Simulation summary

[PBEsol] Bi3Mn2, (0001) film, about 9 Å thick, with rhenium in place of the outermost manganese (remark: doubtful: the pseudopotential, basis or grid may have caused an error): net magnetization = 0.53 μB/atom
[HSE06] Al3Cu2La3 [P2_1/m], Pb on the Al site (Pb_Al) (9-fold site), sublattice concentration 1/12: average DOS within approximately ±0.4 eV of the Fermi level = 0.554 states/eV per atom
[PET-OMat-S (machine-learned potential)] Al2HfIr [Cmcm] (remark: without LO-TO splitting): highest optical phonon frequency at Γ = 379 cm⁻¹
[r2SCAN+rVV10+SOC] Ag2BaBi2 [P-1]: average DOS within approximately ±0.4 eV of the Fermi level = 0.272 states/eV per atom
[HSE06] InPd3Sn4Sr2 [P-4m2]: average DOS within approximately ±0.4 eV of the Fermi level = 0.364 states/eV per atom
[r2SCAN+rVV10] ordered PbSn2S1.5Se1.5(10-10) slab [P-3m1], slab thickness = 10.8 Å: conduction band minimum below the vacuum level = 4.23 eV
[r2SCAN+D3(BJ)] 1T-vanadium disulfide: a = 3.246 Å, lattice parameter c = 5.701 Å; vs observed: a = 3.221, c = 5.755 Å (octahedral coordination)
[BEEF-vdW] pyrite-type iridium oxide, Ti on the Ir site (Ti_Ir), sublattice concentration 1/16 (remark: doubtful: it includes the strain energy of another functional's geometry): substitutional energy = -6.51 eV
[BEEF-vdW] Mo2TaVW4 [P-4m2], Zr on the Ta site (Zr_Ta), sublattice concentration 1/4: average DOS within approximately ±0.4 eV of the Fermi level = 0.509 states/eV per atom
[LDA] AlS18Ti17 [R3m]: average DOS within approximately ±0.4 eV of the Fermi level = 0.417 states/eV per atom
[HSE06] ZrS2 (zirconium disulfide), sheet: conduction band minimum below the vacuum level = 5.06 eV
[OFR2] Al9Cu2Pt4 [P3m1]: average DOS within approximately ±0.4 eV of the Fermi level = 0.198 states/eV per atom
[BLYP] BRh6Ti2 [Fm-3m]: calculated band gap = 0.00 eV
[mBJ] ordered PbSe0.375S0.375Te0.25 [F222] (remark: doubtful): hole conductivity effective mass (directional harmonic mean) = 0.142 m0
[HSE06] AlAuHfNi(10-10) slab [P-3m1], slab thickness = 11.0 Å: WF = 3.85 eV
[r²SCAN] Mo2Nb(110) slab [I4/mmm], slab thickness = 13.4 Å: surface energy = 2.86 J m-2
[r2SCAN+D3(BJ)] ordered CuS0.5Te0.5 [P4mm], sheet, 1 layer thick: average nearest-neighbor distance = 2.360 Å, vertical height h between the lowest and highest atoms = 3.337 Å, a = 3.594 Å
[HSE06] BaTaNO2 [Imma]: atomic volume = 13.7 A^3/atom
[PBEsol] As2BaP(001) slab [C2/m], slab thickness = 4.5 Å: surface energy = 0.44 J m-2
[r2SCAN+rVV10] Sc3SeSi [P2_1/m]: calculated band gap = 0.00 eV
[HSE06] WCr [Imma], (001) surface, 12.8 Å film: calculated band gap = 0.00 eV
[LDA] TiOCl (titanium(III) oxychloride) [Pmmn], sheet, 2 monolayers: average DOS within approximately ±0.2 eV of the Fermi level = 0.526 states/eV per atom
[r²SCAN] CSi15 [Cmm2], neutral C self-interstitial (C_i), 32-atom simulation cell: maximum host-atom displacement Δr_max = 0.676 Å
[mBEEF] VRu3 [P63/mmc] (remark: doubtful: it includes the strain energy of another functional's geometry): E_f = -0.14 eV atom⁻¹